{"compound": "chalcopyrite CuInSe2", "space_group": "I-42d", "method": "r2SCAN+SOC", "remark": "The undoped crystal's own electrons and holes change the coefficient by 10 μV/K or more up to 10¹⁹ per cm³ at 300 K, up to 10²⁰ at 600 K and up to 10²⁰ at 900 K, and the second set's often at heavier doping and lower temperature too. Those values, of which some even have their sign reversed, hang on the gap, and on giving electrons and holes the same relaxation time. r2SCAN can close a real gap", "electrical conductivity per relaxation time σ/τ of the undoped material at 300 K [×10¹⁸ per Ω m s]": 0.45, "electrical conductivity per relaxation time σ/τ of the undoped material at 600 K [×10¹⁸ per Ω m s]": 1.3, "electrical conductivity per relaxation time σ/τ of the undoped material at 900 K [×10¹⁸ per Ω m s]": 2.7}